First-principles data

monoclinic HfO2 in P21/c, Ca on Hf's site next to interstitial Cu, in its lowest form at each charge
functional: HSE
remark: the supercell may bias an open shell's anisotropy; not checked against measurements
transition level above the valence band top at a hydrostatic volume change of -1.5% (+1/0): 1.093 eV
transition level above the valence band top at a hydrostatic volume change of +1.5% (+1/0): 1.095 eV
transition level above the valence band top at -2% biaxial strain in the (001) plane (+1/0): 1.158 eV
transition level above the valence band top at +2% biaxial strain in the (001) plane (+1/0): 1.079 eV
transition level above the valence band top at -1% strain under uniaxial stress along [100] (+1/0): 1.097 eV
transition level above the valence band top at +1% strain under uniaxial stress along [100] (+1/0): 1.080 eV

hydroxylated (101) surface of α-cristobalite SiO₂, 4.9 OH nm⁻², all single silanols, reaction Cr(CO)6 → Cr(CO)5* + CO (neutral ligand's displacement), A = 1.63 nm² per surface cell
functional: transition-state theory on ωB97M-V//r²SCAN+rVV10
remark: not checked against measurements
log10 of the rate constant of crossing the barrier in s⁻¹ (from the adsorbed state, 300 °C): 1.0
log10 of the rate constant of crossing the barrier in s⁻¹ (from the adsorbed state, 400 °C): 2.9